Calculated properties

| crystal | case | theory | remark | result |
|---|---|---|---|---|
| first transition state in the aqueous cleavage of the Si-N bond of Si(NHSiH3)2(NH2)-NH2 (a cluster model of silicon nitride) by two HF | 3 further explicit waters, etchant at 1 mol/L, its parts already together, associative path; at this point: Si-F forms and H transfer | B3LYP-D4/C-PCM | - | Si-N distance (bond to the leaving group) 1.867 Å; magnitude of the imaginary frequency 68 cm-1; Si-F distance (forming bond) 2.565 Å; angle between the forming bond and the bond to the leaving group 172 degrees |
| amorphous In-Ga oxide (In:Ga = 1:5) | Ga atom (bonded to 4 O; to 5 O without the defect; 2.20 Å from the defect) at an O vacancy holding one H (charge -1; as H on metal; the missing O was bonded to 3 Ga; nearest metals Ga at 2.0 Å, Ga at 2.2 Å, Ga at 2.2 Å, Ga at 3.4 Å and In at 3.5 Å) | HSE06 on r2SCAN geometries | such values missed their lab check; a learned potential made the glass; it may ionize in a larger cell; metals trap two of the electrons, and in HSE06 such forms are almost never as stable as charge +1; the sign means little, as η is near 1 | quadrupole coupling C_Q of ⁷¹Ga 22.7 MHz |
| amorphous In-Ga-Zn oxide (In:Ga:Zn = 5:1:6) | In atom (with a share of the trapped electrons; neighbours O at 2.16, 2.23 and 2.29 Å; nearest metal Zn at 2.89 Å; 2.73 Å from the defect) at interstitial H (charge -1; as a hydroxyl; nearest metals Zn at 2.5 Å, Zn at 2.6 Å, Ga at 2.7 Å, In at 2.7 Å and In at 2.8 Å) | LAK on r2SCAN geometries | such values missed their lab check, which had only other elements; a learned potential made the glass; it may ionize in a larger cell; metals trap two of the electrons, and in HSE06 such forms are almost never as stable as charge +1; includes a lasting rearrangement of the glass; the sign means little, as η is near 1 | quadrupole coupling C_Q of ¹¹⁵In 245 MHz; field-gradient asymmetry η 0.94 |
| amorphous In-Ga oxide (In:Ga = 1:1) | O atom (neighbours Ga at 1.89 Å (which has 5 O), Ga at 1.89 Å (4 O), In at 2.10 Å (5 O)), defect-free, quenched sample 6, 1 eV broadening, energy scale calibrated to ZnO's measured peak | r2SCAN with a full core hole | such values missed their lab check; a learned potential made the glass | onset of the O K-edge absorption (where the cross-section reaches 0.25 Mb) 531.96 eV; centroid of the O K-edge absorption (over 528 to 548 eV) 538.59 eV; peak energy of the O K-edge absorption (1st of 2 peaks) 534.6 eV; peak energy of the O K-edge absorption (2nd of 2 peaks) 538.5 eV |